Compound	Case	Method	Remark	Result
CH3CH2OH* → CH3CH2O* + H* on Mo(110) already carrying 10.7 × 10¹⁴ O adatoms/cm²	supercell area of 1.12 nm²	optB88-vdW//rev-vdW-DF2	the same calculation in rev-vdW-DF2 missed its lab check on clean surfaces' barriers; the layer has a lower arrangement that the search missed	activation barrier from the adsorbed reactant 0.74 eV; energy of the transition state less that on the clean surface, both relative to the gas 0.19 eV
the reaction Ir(hfac)(CO)2* → Ir(hfac)(CO)* + CO* on Ir(100)	hfac: hexafluoroacetylacetonate	RPBE//rev-vdW-DF2	the barrier may be too low, as DFT didn't follow the whole path; it probably has a faster way to split	activation barrier from the adsorbed reactant 0.12 eV; energy of the transition state relative to the gas-phase reactant -0.84 eV
dissociation of adsorbed SiH into adsorbed H and Si on Pt(111)	-	rev-vdW-DF2	this method missed its lab check	activation barrier from the adsorbed reactant 0.78 eV
CH3CH(CH3)OH* → CH3CH(CH3)O* + H* on Ru(0001) already carrying 11.8 × 10¹⁴ F adatoms/cm²	supercell area of 1.02 nm²	RPBE//rev-vdW-DF2	-	activation barrier from the adsorbed reactant 2.21 eV; energy of the transition state relative to the gas-phase reactant 1.78 eV; energy of the transition state less that on the clean surface, both relative to the gas 0.94 eV
the reaction Rh(acac)(cod)* → Rh(cod)* + acac* on Rh(211) precovered with 5.6 CH3 per nm²	1.78 nm² cell, acac: acetylacetonate, cod: 1,5-cyclooctadiene	rev-vdW-DF2	this method missed its lab check on clean surfaces' barriers; the barrier may be too high, as the path starts above the reactants' lowest state; DFT didn't follow the whole path	activation barrier from the adsorbed reactant 0.31 eV; energy of the transition state relative to the gas-phase reactant -0.66 eV
SiH2Cl2(ads) → SiH2Cl(ads) + Cl(ads) on Si-terminated NiSi2(111), CO-precovered at 7.8 nm⁻²	supercell area of 1.15 nm²	optB88-vdW//rev-vdW-DF2	the same calculation in rev-vdW-DF2 missed its lab check on clean surfaces' barriers; the surface itself rearranges; the layer rearranges into a lower form than its reference; an adsorbed state may be short-lived; the layer has a lower arrangement that the search missed; counts from the reactant's rearranged layer; the top may be too high, as its layer is in a higher form than the reactant's; the layer is metastable	activation barrier from the adsorbed reactant 0.70 eV
elementary step CH2CN* → CHCN* + H* on the Al/Cu-terminated η2-CuAl(001) surface, with cell axes ordered b < c < a	-	optB88-vdW//rev-vdW-DF2	the same calculation in rev-vdW-DF2 missed its lab check	activation barrier from the adsorbed reactant 1.15 eV
the reaction SiHBr3* → SiBr3* + H* on Mo/Si-terminated tetragonal MoSi2(110)	-	optB88-vdW//rev-vdW-DF2	the same calculation in rev-vdW-DF2 missed its lab check; it probably has a faster way to split; the saddle is mainly another motion than the bond's breaking	activation barrier from the adsorbed reactant 0.37 eV; energy of the transition state relative to the gas-phase reactant -2.06 eV
dissociation of Ni(CH3N(CH3)CH2CHN(CH3)CH3)Cl2* into NiCl2* and CH3N(CH3)CH2CHN(CH3)CH3* on Al/Ni-terminated NiAl(110)	-	r2SCAN+rVV10//rev-vdW-DF2	the same calculation in rev-vdW-DF2 missed its lab check	activation barrier from the adsorbed reactant 0.52 eV
CH3OH(a) → CH3O(a) + H(a) on Ti5Si3(0001)-Si/Ti	-	r2SCAN+rVV10//rev-vdW-DF2	the same calculation in rev-vdW-DF2 missed its lab check; run without spin, with rev-vdW-DF2's change with spin added; the program warned about an electronic state; the saddle is mainly another motion than the bond's breaking	activation barrier from the adsorbed reactant 0.20 eV; energy of the transition state relative to the gas-phase reactant -0.99 eV
dissociation of CHOH* into COH* and H* on the Si-terminated HfSi(210) surface (lattice parameters b < c < a)	-	RPBE//rev-vdW-DF2	-	activation barrier from the adsorbed reactant 1.19 eV
elementary step Ni(CH3)Cl* + * → NiCl* + CH3* on Ni(111)	-	optB88-vdW//rev-vdW-DF2	the same calculation in rev-vdW-DF2 missed its lab check	activation barrier from the adsorbed reactant 0.45 eV
reaction HfHCp(NH)Cl* → HfHCp(NH)* + Cl* on Hf/N-terminated HfN(100)	-	r2SCAN+rVV10//rev-vdW-DF2	the same calculation in rev-vdW-DF2 missed its lab check	activation barrier from the adsorbed reactant 0.26 eV
the reaction SiCH2CHCH2* → CH2CHCH2* + Si* on Ni/Si-terminated NiSi(010) (axes b < a < c)	-	r2SCAN+rVV10//rev-vdW-DF2	the same calculation in rev-vdW-DF2 missed its lab check; the barrier may be too low, as DFT didn't follow the whole path	activation barrier from the adsorbed reactant 0.75 eV
reaction SiHOCH3* → SiOCH3* + H* on Si-terminated ZrSi2(021) (axes c < a < b)	-	rev-vdW-DF2	this method missed its lab check; the barrier may be too low, as DFT didn't follow the whole path	activation barrier from the adsorbed reactant 0.27 eV
Si2Cl6* → 2 SiCl3* on Br-precovered, Si-terminated Mo3Si(110) (5.9 Br nm⁻²)	supercell area of 1.35 nm²	RPBE//rev-vdW-DF2	the layer rearranges into a higher form than its reference, and a lower one may exist; a lower path may have been missed; further bonds break past the saddle; the reactant is unbound in this method, so this means little	activation barrier from the adsorbed reactant 3.83 eV
the reaction tmeda* → CH3N(CH2)CH2CH2N(CH3)CH3* + H* on Al-terminated Ni2Al3(10-11)	tmeda: tetramethylethylenediamine	r2SCAN+rVV10//rev-vdW-DF2	the same calculation in rev-vdW-DF2 missed its lab check	activation barrier from the adsorbed reactant 1.37 eV; energy of the transition state relative to the gas-phase reactant -0.39 eV
reaction TiCpCl3* → TiCpCl2* + Cl* on Al-terminated γ-TiAl(110) precovered with 6.6 H per nm²	supercell area of 1.37 nm²	r2SCAN+rVV10//rev-vdW-DF2	the same calculation in rev-vdW-DF2 missed its lab check on clean surfaces' barriers; the energy of spin polarization is rev-vdW-DF2's; the layer rearranges into a lower form than its reference; counts from the reactant's rearranged layer; the top may be too high, as its layer is in a higher form than the reactant's; the slab's lower magnetic state isn't used	activation barrier from the adsorbed reactant 0.06 eV
CH2C(C)CC(a) → CHC(C)CC(a) + H(a) on RuAl(110)-Al/Ru	-	RPBE//rev-vdW-DF2	-	activation barrier from the adsorbed reactant 1.22 eV
reaction cyclo[CH2CH2CH2CH2CH2CH2CHCH]* → cyclo[CH2CH2CH2CHCH2CH2CHCH]* + H* on Al/Cu-terminated θ-CuAl2(101)	-	RPBE//rev-vdW-DF2	the reactant is unbound in this method, so this means little	activation barrier from the adsorbed reactant 1.90 eV
elementary step AlBr2* + * → AlBr* + Br* on W(110)	-	r2SCAN+rVV10//rev-vdW-DF2	the same calculation in rev-vdW-DF2 missed its lab check; a bond is so stretched that an adsorbate may be little more than its pieces	activation barrier from the adsorbed reactant 0.03 eV
dissociation of adsorbed SiH3CH3 into SiH2CH3* and H* on Si-terminated Mo5Si3(110)	-	r2SCAN+rVV10//rev-vdW-DF2	the same calculation in rev-vdW-DF2 missed its lab check; the barrier may be too low, as DFT didn't follow the whole path; it probably has a faster way to split	activation barrier from the adsorbed reactant 0.03 eV; energy of the transition state relative to the gas-phase reactant -1.35 eV
the reaction cyclo[CH(SiI2)CHCHCHCH]* → (Cp)* + SiI2* on Si/Ti-terminated C54-TiSi2(131) (axes a < b < c)	-	rev-vdW-DF2	this method missed its lab check	activation barrier from the adsorbed reactant 0.70 eV
elementary step Ta(CH3O)(NH2)(ad) → Ta(NH2)(ad) + CH3O(ad) on ε-TaN(10-11) terminated by N atoms	-	r2SCAN+rVV10//rev-vdW-DF2	the same calculation in rev-vdW-DF2 missed its lab check	activation barrier from the adsorbed reactant 1.12 eV